Computed values

At the r2SCAN level, LiAg3 [I4/mmm] shows a ρ of 8.292 g/cm3, a mean distance to the closest neighbouring atom of 2.853 angstrom, a lattice parameter a of 4.035 angstrom, a unit-cell edge length c of 8.131 angstrom and a ⟨d⟩ from the Ag site to its 12 NNs of 2.860 angstrom.
According to PBEsol, Pb4Cd2Se4TeS [Amm2] has a ρ of 7.806 g/cm3, a mean distance to the closest neighbouring atom of 2.806 angstrom, a lattice parameter a of 6.068 angstrom, a b-axis length of 6.064 angstrom, a unit-cell edge length c of 17.68 angstrom and a ⟨d⟩ from the Cd site to its 6 NNs of 2.940 angstrom.
According to PBEsol, In2GaN2As [P3m1] has a ρ of 6.328 g/cm3, a mean distance to the closest neighbouring atom of 2.200 angstrom, a lattice parameter a of 3.641 angstrom, a unit-cell edge length c of 18.39 angstrom and a ⟨d⟩ from the N site to its 4 NNs of 2.168 angstrom.
At the PBE level, In4AlAs5 [R3m] shows a ρ of 5.045 g/cm3, a mean distance to the closest neighbouring atom of 2.614 angstrom, a lattice parameter a of 4.311 angstrom, a unit-cell edge length c of 52.82 angstrom and a ⟨d⟩ from the As site to its 4 NNs of 2.641 angstrom.
At the PBEsol level, Zr3Zn [Pmm2] shows a ρ of 6.960 g/cm3, a mean distance to the closest neighbouring atom of 2.985 angstrom, a lattice parameter a of 3.059 angstrom, a b-axis length of 5.006 angstrom, a unit-cell edge length c of 5.281 angstrom and a ⟨d⟩ from the Zr site to its 12 NNs of 3.062 angstrom.
According to PBEsol, MnAuNiGe [F-43m] has a ρ of 11.26 g/cm3, a mean distance to the closest neighbouring atom of 2.638 angstrom, a lattice parameter a of 6.093 angstrom and a ⟨d⟩ from the Au site to its 8 NNs of 2.638 angstrom.
According to PBEsol, Al2ScN3 [P3m1] has a ρ of 3.349 g/cm3, a mean distance to the closest neighbouring atom of 1.921 angstrom, a lattice parameter a of 3.235 angstrom, a unit-cell edge length c of 15.42 angstrom and a ⟨d⟩ from the Sc site to its 4 NNs of 2.037 angstrom.
According to PBEsol, Sc3AlN4 [C2/m] has a ρ of 4.313 g/cm3, a mean distance to the closest neighbouring atom of 2.157 angstrom, a lattice parameter a of 10.24 angstrom, a b-axis length of 3.093 angstrom, a unit-cell edge length c of 5.374 angstrom and a conventional-cell β of 99.55 deg.